r2SCAN predicts that 1T-tin disulfide (temperature: 600, carriers: electrons, doping: 20) has a relative contribution of polar optical phonons to electron scattering in the pure crystal at 600 K of 88 %, a deformation potential Ξ of the conduction band of 2.3 eV and an AMSET input high-frequency relative permittivity of 6.7. AMSET (r2SCAN's bands fitted to HSE06's, with spin-orbit coupling) predicts that trigonal KGaSbH (P3m1) (temperature: 600, bands: hse06, carriers: electrons, doping: 19) has a relative contribution of polar optical phonons to electron scattering in the pure crystal at 600 K of 90 %, a 1/τ_POP (electrons, pure crystal, 600 K) of 55.2 per ps and an AMSET-predicted Seebeck coefficient α at 600 K for 10¹⁹ cm⁻³ electron doping of -147 uV/K. r2SCAN gives rhombohedral thallium indium diselenide (R3m) (temperature: 600, carriers: electrons, doping: 19) a relative contribution of polar optical phonons to electron scattering in the pure crystal at 600 K of 95 %, a deformation potential Ξ of the conduction band of 0.8 eV and an AMSET input high-frequency relative permittivity of 10.8.